PBEsol on r2SCAN geometries run on an extra Na atom in amorphous TiB2, relaxed from the largest voids, mean over sites (remark: the same calculation in r2SCAN missed its lab check; a learned potential made the glass; an estimate, as the glass settled further at some sites; the glass settled further at some sites; single hops understate the barrier to diffusion) finished: solution energy at the transition state of the lowest-barrier hop (bulk Na reference) = 5.28 eV
HISS + one-dimensional multiphonon theory with HSE06 coupling run on monoclinic HfO2, tin-tantalum pair (SnHf–TaHf), spin-polarized, total moment 0 μB at charge state +1 and 1 μB at charge state 0, not the lowest-energy structure but a metastable one at charge state 0 (remark: one charge is never the lowest (negative U); from an extrapolated curve; near or past the s-wave limit, so it only shows fast capture; such values missed their lab check badly, and real capture can be far faster) finished: electron capture cross-section σn at 300 K via direct multiphonon emission, defect charge q = +1 before capture = 4.8e-14 cm²
PBEsol ΔSCF on r2SCAN+rVV10 geometries run on hydroxylated wurtzite ZnO(0001) (5.6 bridging OH/nm²), surface Zn atom (bonded to 3 O, and to O of the adsorbate; 1.2 Å below the adsorbate-free surface's top heavy atom) beside reacted iPrOH (split into C3H7O (on Zn) and H (on O)), adsorbate coverage of 0.92 per nm² (remark: the slab has an unscreened polarization field; the slab's own field lowers the top's lines by roughly 0.2 eV against the substrate's; other products may be lower) finished: Zn 2p3/2 binding energy shift relative to the substrate peak = 0.10 eV
DD-r2SCAN run on corundum (Al2O3), carbon-zinc pair (CO–ZnAl), charge-state-specific ground-state geometry (remark: not checked against measurements) finished: relaxation volume at charge +1, Fermi level at the top of the valence band = 8.6 Å^3, ΔV_rel (q = +1, EF = EC) = 16.7 Å^3, dE_f/dε_∥ ((001) biaxial strain, tension positive, charge state +1, EF = E_VBM) = -242 meV/%, strain derivative of the defect formation energy for uniaxial stress along [100] (tensile strain positive), charge state +1, EF at the VBM, minimum over defect orientations = -206 meV/%, maximum strain derivative of the defect formation energy over orientations, uniaxial tension along [100], charge state +1, Fermi level at the VBM = -5 meV/%
r2SCAN run on interstitial O near the interface of amorphous HfO2 on amorphous InGaZn4O7, 2.4 Å into the amorphous HfO2 from interface 1, bonded to 3 Hf + 1 O at charge +2, bonded to 4 Hf at charge -2, Fermi level at the VBM of amorphous InGaZn4O7, against O2 molecules (remark: one site in one model; includes a wider rearrangement of the stack; the defect moves or rebonds away from this site; not converged with the cell's size; not checked against measurements) finished: defect formation energy in charge state -1 = 2.26 eV, defect formation energy in charge state -2 = 2.81 eV
HSE06 on r2SCAN geometries run on amorphous Ga2O3 (a-Ga2O3), O atom (bonded to 3 Ga; 2.66 Å from the defect) at interstitial H (charge -1; as a hydroxyl; nearest metals Ga at 2.3 Å, Ga at 2.5 Å, Ga at 2.7 Å, Ga at 2.8 Å and Ga at 3.0 Å) (remark: such values missed their lab check; a learned potential made the glass; metals trap two of the electrons; includes a lasting rearrangement of the glass) finished: ¹⁷O C_Q = 5.68 MHz
HSE06 on r2SCAN geometries run on InP (F-43m), Ga_In substitutional defect at a 30° Shockley partial with In core, Burgers vector 1/6⟨112⟩, line along ⟨110⟩, glide plane (111), core structure: glide set, with its core atoms paired along the line, one defect per 16.7 Å of line (remark: the same calculation in r2SCAN missed its lab check in Si) finished: Eb to the dislocation (q = 0, Eb > 0 attractive) = 0.14 eV
LC-ωPBE-D3(BJ)/SMD//B3LYP-D4 run on SiF3–NHCH3 + H2O (aqueous Si–N cleavage assisted by H3PO4, SiCN cluster model), 1 M etchant, 3 more waters treated explicitly, associative channel (remark: this method missed its lab check) finished: G(reactant complex) − G(separated reactants) at 25 °C = 30.0 kJ/mol, free-energy difference at 25 °C (first intermediate, an adduct, minus separated reactants) = 2.8 kJ/mol, ΔG‡ of TS2 (2 H transfers) measured from the separated reactants at 25 °C = 15.5 kJ/mol, ΔG(IM2) relative to isolated reactants (adduct, T = 25 °C) = -52.2 kJ/mol, free-energy change at 25 °C on going from the isolated reactants to the third transition state (formation of the Si-O bond) = -29.9 kJ/mol, ΔG(separated reactants → adduct IM3) at 25 °C = -68.6 kJ/mol
a mean-field microkinetic model on r2SCAN+rVV10//rev-vdW-DF2 (worse than guessing on published processes) run on Rh growth on Rh(211) by thermal ALD with alternating pulses of Rh(Cp)(COD) and O2, doses: 10 Pa for 2 s then 100 Pa for 10 s, with 5 s purges, cod: 1,5-cyclooctadiene (remark: this model missed its lab check; depends on steps whose barriers are unknown; every site acts as a step edge in the model; the precursor already loosens a ligand as it lands; the model has no sink for the precursor's carbon, so any that stays limits growth; crowding rests on a rough rule; saturation is unsure, as dense layers rebuild the surface; the slab's lower magnetic state isn't used; no growth of Rh, with solid Rh2O3 favoured; that may be false, as this functional puts deposition too far uphill) finished: net areal density of Rh atoms added per cycle at 100 °C = 0.00 atoms/nm²
r2SCAN run on ZrB2 (P6/mmm), Sb on B's site, rich limits set by the pure elements or spontaneous vacancies, ignoring other compounds (remark: not checked against measurements; may not be converged with the cell's size) finished: heat of solution of bulk antimony at the Zr-rich limit = 5.97 eV, heat of solution of bulk antimony at the B-rich limit = 7.57 eV
r2SCAN on HSE06 geometries run on zincblende GaP (F-43m), sulfur-vacancy pair (SP–VGa), charge 0, spin 1, about C3v symmetry, nucleus: S with 3 Ga at 2.35 Å, part of the defect, 3.81 Å from the atom with the most spin finished: ³³S NQCC = 16.6 MHz, N↑ − N↓ in the atom's Voronoi cell = 0.009 electrons
ωB97M-V/SMD//B3LYP-D4 run on SiH(GeH3)(OH)-GeH3 + NH4⁺/F⁻ (aqueous Si–Ge cleavage, SiGe cluster model), associative mechanism, 3 additional explicit waters, preformed etchant complex at 1 mol/L (remark: this method missed its lab check) finished: relative electronic energy of the pre-reactive complex (separated reactants set to zero) = -48.5 kJ/mol, electronic energy change from the separated reactants to the first intermediate (adduct) = -36.3 kJ/mol, Eel(TS2, Si–Ge cleavage) − Eel(separated reactants) = -19.0 kJ/mol, electronic energy of IM2 (bond cleaved, new group attached to the centre) with respect to the isolated reactants = -30.6 kJ/mol, ΔEel of the H-transfer transition state TS3 vs. separated reactants = -11.4 kJ/mol, Eel(product complex) − Eel(separated reactants) = -107.6 kJ/mol
HSE06 run on pseudomorphic Si0.5Ge0.5 layer on the Si(001) substrate, Ge atom (bonded to 4 Si at 2.39 to 2.40 Å; 3.8 Å from the defect's centre; 0.7 Å into the Si0.5Ge0.5 from the interface) at a Si vacancy (charge -1; spin moment 1 μB; 3.5 Å into the Si0.5Ge0.5 from the interface) in a stack (remark: one small model of the interface) finished: ground-state IAO charge of Ge = -0.09 e
r2SCAN run on ZnMgO2 (Pmc21), antimony substituting for zinc (SbZn), alloy with an ordered atomic arrangement finished: Bader charge on Sb for defect charge state q = +3 = 2.93 e, Bader charge on Sb for defect charge state q = +1 = 1.90 e
r2SCAN+rVV10 run on zinc-blende ZnS(110) with 1 ML of H2S (one per surface Zn), one-third dissociated into SH and H, band of the S-H stretch of hydrogen-bonded SH2 bonded to Zn (the higher in wavenumber of 2 such; one mode per cell) at the reacting site after the step S-H* + MoO2Cl2 → S-MoO2Cl* + HCl, A_cell = 1.2 nm² (remark: the product may have lower forms) finished: wave number (harmonic) = 2546 1/cm, harmonic wavenumber with deuterium substituted for hydrogen = 1828 1/cm
RPBE//rev-vdW-DF2 run on atomic I on Me-amd-precovered (3.1 nm⁻²) Ru(0001), 1.59 nm² cell, Me-amd: N,N'-dimethylacetamidinate (remark: the same calculation in rev-vdW-DF2 missed its lab check on clean surfaces) finished: adsorption energy E_ads (negative = bound) = -2.07 eV
r2SCAN run on extra O atom at an interstitial site near the amorphous ZrO2/amorphous SiO2 interface, site in a-ZrO2 at 0.6 Å from interface no. 1, bound to 2 O in the +2 state and to 2 Si plus 1 Zr in the -2 state (remark: one site in one model; a metastable level in HSE06; includes a wider rearrangement of the stack; the defect moves or rebonds away from this site; not converged with the cell's size; its depth differs with its charge; the same calculation in HSE06 missed its lab check) finished: defect level (0/-1) above EV of a-ZrO2 = 1.30 eV
DLPNO-CCSD(T)/CBS//B3LYP-D4 plus ωB97M-V/SMD solvation run on wet-etch step in which HF in water breaks the Si-N bond of the SiCN cluster model SiF3-NHCH3, with 3 extra explicit water molecules and 1 M etchant, via an associative route other than the lowest route identified (remark: this method missed its lab check; rough, as a constrained structure stands in for a saddle; ωB97M-V's Si-N barriers are far below those from measured etch rates) finished: largest free energy barrier at 25 °C measured from the reactants or any preceding minimum = 83.7 kJ/mol
r2SCAN+rVV10 run on amorphous SiO2 with 4.1 OH/nm², band of the symmetric C-H stretch of CH2 bonded to C and N (one mode per cell) at the reacting site after the step (O)2Hf(NEtMe)2* + H2O → (O)2Hf(NEtMe)(OH)* + HNEtMe (earlier: Hf(NEtMe)4 binds at O-H and loses NEtMe as HNEtMe, then the grafted group loses NEtMe as HNEtMe to another O-H), A_cell = 1.5 nm² (remark: not checked against measurements; one small patch, and a learned potential made the glass; the product may have lower forms) finished: absolute IR intensity A per cell (E-field perpendicular to the surface) = 12 km/mol
rev-vdW-DF2 run on clean iridium (111) surface, ordered monolayer of C6H6O (R-OH → RO* + ½ H2, R = phenyl), molecules packed at 5.24 per nm², 2 to a cell (remark: not checked against measurements) finished: bare-substrate work function = 5.78 eV
HSE06-D3(BJ) on r2SCAN+rVV10 geometries run on one helium atom on suspended defect-free monolayer 1H-MoSe2, in the physisorbed state finished: theoretical Eg at Γ (81-atom periodic sheet) = 1.92 eV
rev-vdW-DF2 run on surface reaction HCl* + O* → OH* + Cl* on the Al/Ru-terminated RuAl(110) surface (remark: this method missed its lab check; the top lies below the separated reactants or products) finished: energy barrier measured from the isolated adsorbed reactants = -0.03 eV
RPBE//r2SCAN+rVV10 run on amorphous Si2N2O surface with 1.7 NH2/nm², 3.4 OH/nm² and 3.4 NH/nm², etch step (*N)(*O)2Si(NH2) + HF(g) → (*N)(*O)SiF(NH2) + *OH (HF breaking the Si-O back bond), at the silicon atom that originally has 1.63 and 1.64 Å Si-O bonds and 1.71 and 1.72 Å Si-N bonds, losing the 1.63 Å bond, 1.18 nm² per cell (remark: not checked against measurements; its edge-sharing tetrahedra may be unusually reactive; one patch of a glass that a learned potential made; one site of one small amorphous model; the surface is metastable, as it has a lower form) finished: ΔE_rxn from isolated reactants to product = 0.14 eV
LAK on r2SCAN geometries run on non-crystalline In-Zn oxide of metal composition In:Zn = 2:1, O atom (bonded to 3 In and 1 Zn; 2.90 Å from the defect) at an O vacancy (charge 0; the missing O was bonded to 3 In; nearest metals In at 1.7 Å, In at 2.3 Å, In at 2.5 Å, In at 3.0 Å and In at 3.2 Å) (remark: such values missed their lab check; a learned potential made the glass; the structure isn't a minimum in HSE06) finished: ¹⁷O C_Q = 2.84 MHz
HSE06 on r2SCAN geometries run on non-crystalline Ga-Zn oxide of metal composition Ga:Zn = 1:1, Ga atom (bonded to 4 O; 3.17 Å from the defect) at an O vacancy holding one H (charge +1; as H on metal; the missing O was bonded to 1 Ga and 3 Zn; nearest metals Ga at 1.9 Å, Zn at 2.1 Å, Zn at 2.7 Å, Ga at 2.8 Å and Zn at 3.1 Å) (remark: such values missed their lab check; a learned potential made the glass; the sign means little, as η is near 1) finished: ⁷¹Ga quadrupolar coupling constant C_Q = -14.7 MHz
transition-state theory on PBEsol with r2SCAN+rVV10's prefactor run on lone Au ad-atom on Nb(100) (remark: the same calculation in r2SCAN+rVV10 missed its lab check on barriers; the prefactor is assumed, and may be tenfold off) finished: surface exchange rate per path for the adatom at 25 °C = 8.8e-07 s⁻¹, surface exchange rate per path for the adatom at 100 °C = 0.0040 s⁻¹, surface exchange rate per path for the adatom at 250 °C = 59 s⁻¹, surface exchange rate per path for the adatom at 400 °C = 12000 s⁻¹
r2SCAN run on F-43m phase of BP with Be-for-B substitution at 6.25% of the B positions (doping level 2.7×10²¹ cm⁻³), periodically repeated neutral dopants, lattice constants fixed at the undoped r2SCAN values, no SOC (remark: not checked against measurements) finished: distance of the Fermi level below the top of the valence band when as many holes are added to the undoped host's rigid bands = 0.552 eV, density of states at EF with the host bands unperturbed and EF shifted to give the same hole concentration = 7.8e+21 per eV per cm³
r2SCAN run on amorphous indium gallium zinc oxide with an atomic ratio of In:Ga:Zn = 1:1:2, O atom (bonded to 2 In and 2 Zn; 3.05 Å from the defect) at an O vacancy holding two H (charge +2; as one H on metal and a hydroxyl; the missing O was bonded to 1 In, 1 Ga and 2 Zn; nearest metals Zn at 2.0 Å, Zn at 2.0 Å, In at 2.2 Å, Ga at 2.4 Å and Zn at 3.4 Å) (remark: not checked against measurements; a learned potential made the glass; without the cell's charged background, about 0.2 eV higher per unit of positive charge; with the core hole its sign may differ) finished: initial-state O 1s core-level shift (CLS) from the mean O binding energy in the defect-free film = 0.27 eV, initial-state O 1s core-level shift (CLS) from the same atom's binding energy in the pristine structure = 0.14 eV
r2SCAN run on amorphous In-Ga-Zn oxide (In:Ga:Zn = 3:2:1), O atom (bonded to 3 In and 1 Ga; to 2 In and 1 Ga without the defect; 3.89 Å from the defect) at an O vacancy (charge +2; the missing O was bonded to 1 In and 2 Ga; nearest metals Ga at 1.9 Å, Ga at 2.1 Å, In at 2.1 Å, In at 3.3 Å and Ga at 3.5 Å) (remark: such values missed their lab check; a learned potential made the glass; includes a lasting rearrangement of the glass) finished: ¹⁷O C_Q = 4.28 MHz, quadrupolar asymmetry = 0.85
DD-PBE0 on HSE06 geometries run on periclase (MgO), manganese substituting for magnesium (MnMg), charge +2, spin 3/2, about Oh symmetry, nucleus: Mg with 6 O at 2.06 to 2.13 Å, 3.0 Å from the atom with the most spin, mean of 12 alike (remark: the isotropic part lacks core polarization) finished: isotropic part of the ²⁵Mg hyperfine tensor = -0.50 MHz, b(²⁵Mg) = (A∥ − a)/2 = -0.20 MHz
r2SCAN+rVV10 run on amorphous InGaZnO4 with 6.9 OH/nm², band of the bend of OH bonded to Ga and In (the highest in wavenumber of 3 such; one mode per cell) at the reacting site before the step O-H* + O-SiH2(NEt2)* → (O)2SiH2* + HNEt2 (earlier: SiH2(NEt2)2 binds at O-H and loses NEt2 as HNEt2), A_cell = 1.2 nm² (remark: such values missed their lab check in r2SCAN+rVV10; one small patch, and a learned potential made the glass) finished: wave number (harmonic) = 1164 1/cm
HSE06 on r2SCAN geometries run on amorphous indium gallium zinc oxide with an atomic ratio of In:Ga:Zn = 2:3:1, O atom (bonded to 2 In and 1 Ga at 1.79 to 2.19 Å), quenched sample no. 7, free of defects (remark: such values missed their lab check; a learned potential made the glass) finished: ¹⁷O C_Q = 6.45 MHz